DFT results

[rev-vdW-DF2] TiSiCSn in R3m, no. 160: magnetic moment per atom = 0.0 μB/atom
[DFT-PBEsol] Cs2NaFeF6 (cesium sodium iron fluoride) in Fm-3m, no. 225 (remark: without LO-TO splitting): top zone-centre optical mode = 483 cm^-1
[PBE+U] Cs3MgNi2F9 (cesium magnesium nickel fluoride) in P63/mmc, no. 194: mean atomic volume = 16 A^3/atom
[DFT-r2SCAN] Li-La-In compound Li2LaIn in Fm-3m, no. 225: mean atomic volume = 23 A^3/atom
[DFT-r2SCAN] In2O3 (indium oxide) in R-3, no. 148, under +3.6% shear between [0001] and [11-20]: m_e* = 0.21 m_e; vs expt.: unstrained In2O3 (cubic, Ia-3): electron mass = 0.3 m_e
[DFT-PBEsol] TaP in P-6m2: mean atomic volume = 15 A^3/atom
[DFT-PBEsol] Ti4SiAl3 in Cmmm, no. 65: average DOS within approximately ±0.2 eV of the Fermi level = 0.749 states/eV per atom
[DFT-r2SCAN] Ta6WSi7 in C2/m: mean atomic volume = 16 A^3/atom